Simulation summary

| Compound | Symmetry | System | Theory | γ_surf [J/m^2] |
|---|---|---|---|---|
| GaAl2As2Sb | Imm2 | (010) surface, 18.5 Å film | PET-OMat-S (machine-learned potential) | 0.7 |
| Co₂NiCu (100) surface | I4̄m2 | 7.0 Å film | MACE-MPA-0 (machine-learned potential) | 2.1 |